When randomly placed Co vacancies in CoSi (P213) (6.2 per 100 lattice sites, or 12% of the Co sites, atoms at rest, averaged over directions) is calculated with LDA + Kubo-Greenwood on PBEsol geometries (remark: not checked against measurements; unreliable and perhaps mostly an artifact, as the method gives even the perfect crystal a sizable resistivity; the host has few or slow carriers, so it may be off severalfold), the residual resistivity ρ0 is 335 uOhm cm and the ratio of residual resistivity ρ0 to defect content is 54 μΩ cm per % of sites.

We ran HSE06 on an As–O defect pair (As_Si–Oᵢ) in 4H-SiC (4H polytype, charge 0, spin 1/2, on the quasi-cubic site of Si, about C1 symmetry, nucleus: Si with 1 O at 1.63 Å and 3 C at 1.85 to 1.87 Å, with the most spin) (remark: this charge is never the stable one; probably depends on the cell's size; the isotropic part lacks core polarization) and found that its ²⁹Si isotropic hyperfine coupling constant is -111 MHz and its anisotropic ²⁹Si hyperfine constant b (A∥ = a + 2b) is -19.1 MHz.

When a Ga–vacancy defect pair (Ga_Sn–V_O) in rutile SnO₂ (#136) (ground-state structure at each charge state q) is calculated with DD-r2SCAN (remark: not checked against measurements), the minimum eigenvalue of the elastic dipole tensor P(q = +1), electron chemical potential at the VBM (positive for a defect that expands the host) is -16.9 eV, the elastic dipole tensor, middle principal component, q = +1, EF at VBM, positive if the defect expands the lattice is -3.6 eV and the maximum eigenvalue of the elastic dipole tensor Pij for q = +1 and EF = E_VBM (positive = expansive) is 5.9 eV.

We ran HSE06-D3(BJ)//r2SCAN+rVV10 on the reaction O-[C4H12NSi]* + WCl5 → O-WCl4* + [C4H12NSi]Cl at a full inhibitor layer of bis(dimethylamino)dimethylsilane (bound by SiMe2(NMe2)2 + H* → SiC4H12N* + C2H7N; 1.8 per nm²), less one molecule per cell, on a-Al₂O₃ with a surface OH coverage of 7.2 per nm² (1.11 nm² periodic slab model) (remark: not checked against measurements; an unconfirmed saddle; one patch of a glass that a learned potential made; other bonds change too; the slab has a lower form) and found that its ΔETS (vs. separated reactants) is -1.11 eV and its activation energy from the adsorbed state is 1.00 eV.

We ran LAK on r2SCAN geometries on an O atom (bonded to 4 In at 2.10 to 2.29 Å) in amorphous In2O3 (defect-free, quenched sample 2) (remark: such values missed their lab check; a learned potential made the glass; the sign means little, as η is near 1) and found that its ¹⁷O NMR quadrupolar coupling parameter C_Q is 1.94 MHz.

We ran HSE06 on a regular Hf-O bond near the interface of amorphous HfO2 on amorphous InGa3Zn2O8 (3.0 Å into the amorphous HfO2 from interface 1, total charge 0, reaction: Hf-O + H2 → Hf-H + H-O) (remark: one path at one site in one model; the reactants have a lower arrangement; the products have a lower arrangement; not checked against measurements) and found that its reaction energy is 0.08 eV.

When the gas-phase abstraction MoH2Cp2 + NH2 → MoHCp2 + NH3 is calculated with ωB97X-D3(BJ), the reaction entropy change ΔS at 298 K and a pressure of 1 bar is 8.2 J/(mol K) and the reaction zero-point energy change ΔE_ZPE is 14.4 kJ/mol.

We ran PBE0-D3(BJ)/SMD//B3LYP-D4 on the breaking of the silicon-silicon bond in SiH₂(OH)-Si(OH)₃ (a molecular model of silicon) by the OH⁻ ion in water (3 extra explicit H2O, [etchant] = 1 M, associative pathway) (remark: this method missed its lab check) and found that its maximum Gibbs energy rise from the reactants or any minimum to a later transition state at 25 °C is 62.4 kJ/mol and its log10 of the Eyring rate constant per bond (s⁻¹) at 25 °C and 1 M etchant is 1.9.

We ran PBEsol on r2SCAN geometries on Cu diffusing interstitially in NbB₂ (#191) (remark: not checked against measurements) and found that its barrier to migration parallel to the (001) plane is 2.68 eV, its Em (3D) is 2.78 eV, its E_sol of Cu at the highest saddle point (μ_Cu = E_bulk) is 8.89 eV, its energy cost of the true interstitial over the most stable form, where it replaces a host atom on its site is 2.53 eV and its activation energy for migration as a true interstitial, with no stop on a host atom's site is 0.16 eV.

We ran LAK on r2SCAN geometries on an O atom (of a hydroxyl; neighbours Ga at 2.00 Å (which has 5 O), In at 2.28 Å (5 O); H at 0.982 Å; 0.98 Å from the defect) at interstitial H (charge +1; as a hydroxyl; nearest metals Ga at 2.4 Å, In at 2.6 Å, Ga at 2.8 Å, Ga at 2.9 Å and Zn at 3.0 Å) in InGaZnO₄ in the amorphous state (remark: such values missed their lab check; a learned potential made the glass; includes a lasting rearrangement of the glass) and found that its ¹⁷O NMR quadrupolar coupling parameter C_Q is 6.50 MHz and its EFG asymmetry parameter η is 0.84.

When a Rh substitutional on Ta (Rh_Ta) in B-Ta₂O₅ is calculated with DD-RSH-CAM, the shortest Rh–O bond length, q = 0 is 1.76 Å, the off-center distance of the Rh dopant, charge state 0 is 0.17 Å, the shortest Rh–O bond length, q = -1 is 1.88 Å, the off-center distance of the Rh dopant, charge state -1 is 0.17 Å, the shortest Rh–O bond length, q = -2 is 1.94 Å and the off-center distance of the Rh dopant, charge state -2 is 0.18 Å.

We ran HSE06 on O vacancy in the vicinity of the a-In₃GaZn₂O₈/a-HfO₂ interface (0.0 Å into the amorphous HfO2 from interface 2, total charge +1, reaction: H in the O vacancy → the vacancy + H on a nearby anion) (remark: one path at one site in one model; the reactants have a lower arrangement; not checked against measurements) and found that its barrier for the forward reaction is 1.32 eV.

When a Si atom (in SiH2; bonded to 2 H, and to 2 Si and Ni of the surface) of reacted SiH3 (split into SiH2 (on Ni and Si) and H (on Si)) on bare NiSi(010), in the setting Pnma, whose b is the shortest axis (coverage 0.89 per nm²) is calculated with r2SCAN ΔSCF on r2SCAN+rVV10 geometries (remark: its lab check passed, but had no case like this; the thin slab distorts; the surface is metastable, as it has a lower form; other products may be lower), the Si 2p3/2 XPS peak position on a Fermi-referenced binding-energy scale calibrated with one measured line is 99.45 eV, the Si 2p3/2 binding energy shift relative to the substrate peak is -0.12 eV, the Si 2p3/2 initial-state shift vs. the substrate line is -0.42 eV and the Si 2p3/2 XPS shift due to final-state effects, measured from the substrate's own peak is 0.30 eV.

We ran r2SCAN-D4/SMD//B3LYP-D4 on the reaction of the HF₂⁻ anion with Si(NH₂)₃–N(CH₃)SiH₃ (model compound for SiCN) that cleaves the Si–N linkage in water (3 extra explicit H2O, [etchant] = 1 M, associative pathway) (remark: this method missed its lab check) and found that its G(product complex) − G(separated reactants) at 25 °C is -31.4 kJ/mol.

We ran r2SCAN+rVV10 on r2SCAN geometries on cleavage fracture on (0001) planes in Si₃N₄ (#176) (beta-Si₃N₄ lattice, parted where the atomic layers are 1.45 Å apart, each half ending in a layer of Si and N) (remark: not checked against measurements; may depend on the slab's thickness) and found that its work of cleavage into two relaxed (1×1) surfaces is 6.07 J m⁻².

We ran r2SCAN+SOC on Sr₂Pd₃P₃ (#71) (r2SCAN-relaxed structure, a < b < c) and found that its ρ₀λ product along a (constant mean free path approximation) is 21.3 ×10⁻¹⁶ Ω m², its ρλ along the b axis at constant λ is 22.8 ×10⁻¹⁶ Ω m², its resistivity–mean free path product for transport along c, constant-λ approximation is 69.4 ×10⁻¹⁶ Ω m² and its product of bulk resistivity and electron mean free path ρ0λ (constant λ, conductivity averaged over directions) is 28.5 ×10⁻¹⁶ Ω m².